First-principles data

B3LYP-D4/C-PCM predicts that the second intermediate in the aqueous cleavage of the Si-H bond of Si(OSiH3)2(SiH3)-H (a cluster model of silicon's native oxide) by HF2⁻ (3 further explicit waters, etchant at 1 mol/L, associative path; at this point: adduct) has a silicon–hydrogen separation along the bond to the leaving group of 1.484 Å, a silicon–fluorine distance in the new bond of 1.836 Å and an angle θ between the newly formed bond and the bond to the leaving group (LG) of 86 degrees.